* Cr4 Mg1 S8 (space group R-3m, No. 166), titanium at the chromium position (site 2 of 2), substituted fraction x = 1/8: MACE-MPA-0 (machine-learned potential) substitutional energy -2.17 eV
* (11-20)-oriented ordered CdS0.75Te0.25 surface (space group R3m, No. 160), 6.3 Å thin film: BLYP+D3 ionisation energy 5.19 eV